Simulation summary

MACE-MPA-0 (machine-learned potential) gives ordered Hf0.5Ti0.5Si [#65] a V/N of 16.2 Å^3/atom.
GW (G0W0 from PBE) predicts that ZrSi5C6 [#156] has a calculated smallest valence-to-conduction band gap at the same k-point of 1.449 eV.
rSCAN predicts that LaPd5 [P6/mmm] has a density of states within about 0.2 eV of the Fermi energy of 0.793 states/eV per atom.
PBE predicts that ordered LiTa0.5Nb0.5Se3 [#146] has a ΔE_f of -0.76 eV/atom.
PBEsol predicts that Ir2CoAl3 [#12] (+2.4% uniaxial strain parallel to [010]) has a unit-cell parameter a of 12.45 Å, a unit cell dimension b of 4.258 Å, a lattice parameter c of 7.175 Å, a ρ_calc of 11.23 g/cm3, an average nearest-neighbor distance ⟨d_NN⟩ of 2.500 Å and a d_min(Al–first shell) of 2.467 Å.
rev-vdW-DF2 predicts that Al2B2N3P [#25] (P = 2 GPa) has an electron effective mass of 0.42 m0.
PBE predicts that HfSiC2 [P3m1] (+2% uniaxial strain along [0001]) (remark: doubtful) has an electron effective mass of 0.37 m0.
PBEsol predicts that an ultrathin sheet of ordered ZrS1.25Te0.5Se0.25 (remark: doubtful) has a density of states within about 0.2 eV of the Fermi energy of 0.095 states/eV per atom.